DFT results

Formula & System & Method & Remark & Harmonic wavenumber [cm-1] \\
\hline
α-cristobalite SiO2(101) with 4.9 single silanols per nm² & band of the antisymmetric Si-O stretch of OH bonded to Si (one mode per cell) at the reacting site before the step Si-O-H* + HfCl4 → Si-O-HfCl3* + HCl (earlier: SiCl4 binds at O-H and loses Cl as HCl, then H2O replaces the grafted group's Cl with OH, releasing HCl (three times)), 1.6 nm² cell & PBEsol & such values missed their lab check in r2SCAN+rVV10 & 968 \\